α-cristobalite SiO2(101) with 4.9 single silanols per nm², O atom (in C9H17N2O3Zr; bonded to H and O; accepting an H bond from O, donating an H bond to O) of the adsorbed product of the step O-Zr(C5H5)(NMe2)2* + O3 → O-Zr(C5H5)(NMe2)(NMeCH2-OOOH)* (earlier: ZrCp(NMe2)3 binds at O-H and loses NMe2 as HNMe2), coverage 0.61 per nm² by HSE06 ΔSCF on r²SCAN+rVV10 geometries (remark: its lab check passed, but had no case like this; the product may have lower forms; less sure, as electrons probably drifted into a level that the hole pulls down) -> O 1s binding energy (referenced to the vacuum level of the adsorbate-free surface, calibrated to one measured line) 539.25 eV, ΔBE(O 1s) vs. the substrate peak 1.30 eV